Calculated properties

InGaZnO4 (amorphous), reaction In-O + NH3 → In-NH2 + H-O of one molecule with one In-O bond, at one 2.13 Å bond picked as typical, with the attacked In bonded to 5 O, and the leaving O to 1 Ga, 2 Zn and 1 In at angles of 110°, 114° and 116° to the bond, at the transition state | r²SCAN+rVV10 (remark: a learned potential made the glass; other bonds change too) | distance from the attacked In to the leaving O 3.70 Å | distance from the attacked In to the molecule's N 2.09 Å | distance from the molecule's N to the transferred H 1.42 Å | distance from the leaving O to the transferred H 1.07 Å
In2O3 (amorphous), reaction In-O + NH3 → In-NH2 + H-O of one molecule with one In-O bond, at one 2.16 Å bond picked as typical, with the attacked In bonded to 6 O, and the leaving O to 4 In at angles of 100°, 110° and 127° to the bond, in the product | r²SCAN+rVV10 (remark: a learned potential made the glass; other bonds change too) | distance from the attacked In to the leaving O 3.30 Å | distance from the attacked In to the molecule's N 2.08 Å | distance from the molecule's N to the transferred H 2.58 Å | distance from the leaving O to the transferred H 1.03 Å